First-principles data

freestanding ZrO2 membrane with (001) faces and 6 cation layers, derived from the monoclinic P21/c polymorph, 2×1 cell, bare, doped with 2 Lu for Zr and 1 O vacancy per 54 Å² cell, dopants in the outermost cation layer / r2SCAN+rVV10 (remark: not checked against measurements) / solution energy (taking up bixbyite Lu2O3 and giving off monoclinic ZrO2): 0.114 eV per Lu / change on doping in the vacuum-level step (face near the dopants minus far face): -0.88 eV
pristine TiN(100), F atom (bonded to Ti of the surface) of reacted CF (split into C (on N and Ti) and F (on Ti)), coverage 0.86 per nm² / r2SCAN ΔSCF on r2SCAN+rVV10 geometries (remark: not checked against measurements; other products may be lower) / core-level F 1s binding-energy shift (relative to F bonded to H in gaseous HF, after adding the adsorbate-free surface's work function): -7.62 eV / initial-state part of the F 1s shift (relative to F bonded to H in gaseous HF, after adding the adsorbate-free surface's work function): -2.54 eV / final-state (screening) part of the F 1s shift (relative to F bonded to H in gaseous HF, after adding the adsorbate-free surface's work function): -5.08 eV